With r2SCAN+rVV10, we obtain for the etch step *ReBr + *Br → ReBr2(g) (the Re is an adatom, and takes Br from the terrace) on Re(0001) with 3.8 Br per nm² on its terrace (1.05 nm² cell) (remark: not checked against measurements; a higher saddle may lie on the way; the open-shell product is less sure) an overall activation energy with desorption included, taken as the largest climb from any state to a later one of 6.06 eV.
Calculations on the ligand transfer F* + Hacac → acac* + HF, which hands acac to a top In atom (originally bonded to 6 F) on (01-12) surface of InF3 (1.17 nm² surface cell) with RPBE//r2SCAN+rVV10 (remark: r2SCAN+rVV10 missed its lab check on barriers; the barrier may be largely the molecule's release from another site; the product has a lower form) yield an overall activation energy with desorption included, taken as the largest climb from any state to a later one of 1.20 eV.
With r2SCAN+rVV10 on rescaled rev-vdW-DF2 geometries, we obtain for H migration (outward) at Al3Ti(110) (Al termination) (1.4 H nm⁻², initial state: lowest-energy site 2.15–4.3 Å deep, final state: lowest-energy site ≤ 2.15 Å deep) (remark: not checked against measurements) a ZPE-uncorrected overall barrier of 0.25 eV.
Calculations on inward diffusion of N at the Mo(110) surface (1.8 N atoms/nm², from its most stable site up to 2.15 Å deep to that 2.15 to 4.3 Å deep) with RPBE on rescaled rev-vdW-DF2 geometries yield a ZPE-uncorrected overall barrier of 1.46 eV.
Calculations on hydrogen outdiffusion at the palladium (111) surface (H coverage 1.7 nm⁻², lowest-energy subsurface site (depth ≤ 2.15 Å) → lowest-energy adsorption site) with rev-vdW-DF2 yield a ZPE-uncorrected overall barrier of 0.01 eV, a ZPE correction to E_a of 0.01 eV and a frequency factor at 300 °C of 7.9e+12 s⁻¹.
With ωB97M-V//r2SCAN+rVV10 with a CCSD(T) cluster correction, we obtain for the reaction N-H* + SiH3(NSi2H6) → N-SiH2(NSi2H6)* + H2 (first ligand exchange) on β-Si3N4(0001) terminated with 6.0 NH2 and 6.0 NH groups per nm² (1.50 nm² surface cell) (remark: r2SCAN+rVV10 missed its lab check on barriers; includes a rearrangement after desorption) an overall reaction barrier, maximum energy rise from any state to a subsequent state, including product desorption of 1.49 eV.
With RPBE on rescaled rev-vdW-DF2 geometries, we obtain for inward hopping of O at the Si termination of tetragonal WSi2(112) (O coverage 1.2 atoms/nm², from the most stable surface site to the most stable subsurface site up to 2.15 Å deep) (remark: not checked against measurements) a ZPE-uncorrected overall barrier of 2.97 eV.
Calculations on inward diffusion of H at the Al-terminated γ-TiAl(110) surface (indices of the four-atom cell, 1.5 H atoms/nm², from its most stable site on the surface to that up to 2.15 Å deep) with r2SCAN+rVV10 on rescaled rev-vdW-DF2 geometries (remark: not checked against measurements; the slab may have a lower magnetic state) yield a ZPE-uncorrected overall barrier of 1.01 eV.
Calculations on the etch step *Zn + *OH + HBr(g) → *Zn-Br + H2O(g) (HBr turning OH into H2O, with its Br going to Zn) on amorphous InGaZnO4 with an OH coverage of 6.9 nm⁻² (1.16 nm² surface cell) with rev-vdW-DF2//r2SCAN+rVV10 (remark: not checked against measurements; no saddle was found; one patch of a glass that a learned potential made; the surface is metastable, as it has a lower form) yield an overall activation energy with desorption included, taken as the largest climb from any state to a later one of 0.07 eV.
With HSE06-D3(BJ)//r2SCAN+rVV10, we obtain for the reaction OH* + MeSO3H → O3SMe* + H2O (surface group's replacement) on hydroxylated monoclinic HfO2(-111) with 2.3×10¹⁴ cm⁻² terminal and 2.3×10¹⁴ cm⁻² bridging OH groups (1.31 nm² surface cell) (remark: not checked against measurements; no saddle was found; the barrier from the intact adsorbed state is unknown) an overall reaction barrier, maximum energy rise from any state to a subsequent state, including product desorption of 1.22 eV.
With RPBE//r2SCAN+rVV10, we obtain for the etch step *RuF + *F → RuF2(g) (the Ru is an adatom, and takes F from the terrace) on Ru(0001) with a terrace F coverage of 1.0 nm⁻² (1.01 nm² surface cell) (remark: not checked against measurements; a higher saddle may lie on the way; the open-shell product is less sure) an overall activation energy with desorption included, taken as the largest climb from any state to a later one of 3.31 eV.
Calculations on the ligand transfer F* + SiCl4 → Cl* + SiFCl3, which hands Cl to a top Al atom (originally bonded to 6 F; already with 1 Cl in place of as many F) on α-AlF3(01-12), six-coordinated site (1.92 nm² surface cell) with r2SCAN+rVV10 (remark: this method missed its lab check on barriers; the product has a lower form) yield an overall activation energy with desorption included, taken as the largest climb from any state to a later one of 2.32 eV.
Calculations on C in-diffusion at Co/Si-terminated CoSi(100) (C coverage 1.3 atoms/nm², from the most stable surface site to the most stable subsurface site up to 2.15 Å deep) with rev-vdW-DF2 (remark: not checked against measurements) yield a ZPE-uncorrected overall barrier of 0.64 eV, a ZPE correction to E_a of -0.03 eV and a frequency factor at 300 °C of 7.2e+12 s⁻¹.
Calculations on the etch step *Ti + *F → TiF(g) (the Ti is an adatom, and takes F from the terrace) on Ti(0001) with a terrace F coverage of 0.8 nm⁻² (1.19 nm² surface cell) with RPBE//r2SCAN+rVV10 (remark: not checked against measurements; a higher saddle may lie on the way; its electronic state is in doubt; r2SCAN+rVV10's magnetism here may be an artefact; the open-shell product is less sure) yield an overall activation energy with desorption included, taken as the largest climb from any state to a later one of 3.91 eV.
Calculations on the etch step *TiF + *O + HF(g) + HF(g) → *TiF-F + *O-H + HF(g) (HF splitting its H-F bond over TiF and O, with a second HF as the proton's relay) on fluorine-terminated (110) face of rutile TiO2 with 5.2 bridging and 5.2 singly coordinated F per nm² (1.15 nm² surface cell) with HSE06-D3(BJ)//r2SCAN+rVV10 (remark: not checked against measurements; a better way to the gas may need less; sensitive to the slab's thickness; the surface is metastable, as it has a lower form) yield an overall activation energy with desorption included, taken as the largest climb from any state to a later one of 1.54 eV.
Calculations on N in-diffusion at Ni/Si-terminated NiSi(111) (axes b < a < c, the most weakly bound atom of an adsorbed layer of 10.4 N atoms/nm² (8 per cell), with the others left on the surface, from its most stable site up to 2.15 Å deep to that 2.15 to 4.3 Å deep) with RPBE on rescaled rev-vdW-DF2 geometries (remark: not checked against measurements; a whole plane shifted sideways, so it may depend on the slab's size; metastable, as a structure with a displaced host atom lies lower) yield a ZPE-uncorrected overall barrier of 1.81 eV.
With HSE06-D3(BJ)//r2SCAN+rVV10, we obtain for the ligand transfer F* + HBr → Br* + HF, which hands Br to a top Zr atom (originally bonded to 5 F and 3 O) on fluorinated monoclinic ZrO2(-111), with 18.0 F per nm² (1.33 nm² cell) (remark: r2SCAN+rVV10 missed its lab check on barriers; a higher saddle may lie on the way; no saddle was found; the ligand ends on another atom; the starting site has a lower form; the surface is metastable, as it has a lower form) an overall activation energy with desorption included, taken as the largest climb from any state to a later one of 0.53 eV.
Calculations on outward diffusion of O at the Cu(110) surface (1.8 O atoms/nm², from its most stable site up to 2.15 Å deep to that on the surface) with r2SCAN+rVV10 on rescaled rev-vdW-DF2 geometries yield a ZPE-uncorrected overall barrier of 0.47 eV.
With HSE06-D3(BJ)//r2SCAN+rVV10 with a CCSD(T) cluster correction, we obtain for the reaction SiH3(g) + H* → SiH4(g) (abstraction by a radical) at a surface Si atom on hydrogen-terminated Si(111) surface (1.15 nm² supercell) (remark: r2SCAN+rVV10 missed its lab check on barriers; no saddle was found) an effective barrier with desorption included (largest climb from any state to a later one along the reaction path) of 0.18 eV.
Calculations on O out-diffusion at the stepped Ir(211) surface (least tightly bound of 7 adsorbed O per cell (9.6 per nm²), returning to its most stable surface site from its most stable site up to 2.15 Å below, with the others kept on the surface) with r2SCAN+rVV10 on rescaled rev-vdW-DF2 geometries (remark: not checked against measurements; metastable, as a structure with another adatom moved lies lower; the saddle leads to a state with another adatom moved) yield a ZPE-uncorrected overall barrier of 0.10 eV.
Calculations on F migration (outward) at Mo3Si(110) (Si termination) (F coverage 1.5 nm⁻², lowest-energy subsurface site (depth ≤ 2.15 Å) → lowest-energy adsorption site) with RPBE on rescaled rev-vdW-DF2 geometries (remark: not checked against measurements; the saddle leads to a state with a displaced host atom) yield a ZPE-uncorrected overall barrier of 0.10 eV.
With r2SCAN+rVV10, we obtain for the reaction Br* + H* → HBr(g) (recombinative desorption) at two neighbouring atoms of a step's edge (Ge-Br and Ge-H) on stepped silicon (001)-(2×1) surface, nonrebonded SB edge structure, all other surface sites capped by H (4.73 nm² surface cell) (remark: this method missed its lab check on barriers; a spin crossing wasn't calculated; a state with two lone dangling bonds may have a lower, spin-polarized form; its electronic state is in doubt; the saddle may be that of another motion) an overall reaction barrier, maximum energy rise from any state to a subsequent state, including product desorption of 2.54 eV.
With rev-vdW-DF2, we obtain for inward diffusion of C at the Si-terminated IrSi(011) surface (axes b < a < c, 1.3 C atoms/nm², from its most stable site on the surface to that up to 2.15 Å deep) (remark: not checked against measurements) a ZPE-uncorrected overall barrier of 1.40 eV, a ZPE correction to E_a of -0.03 eV and a frequency factor at 300 °C of 7.1e+12 s⁻¹.
With HSE06-D3(BJ)//r2SCAN+rVV10, we obtain for the ligand transfer F* + TiCl4 → Cl* + TiFCl3, which hands Cl to a top Zn atom (originally bonded to 4 F and 1 O; already with 1 Cl in place of as many F) on fluorinated wurtzite ZnO (10-10) surface with an F coverage of 11.9 nm⁻² (1.34 nm² surface cell) (remark: r2SCAN+rVV10 missed its lab check on barriers; no saddle was found; the barrier from the intact adsorbed state is unknown; the surface is metastable, as it has a lower form) an overall activation energy with desorption included, taken as the largest climb from any state to a later one of 0.87 eV.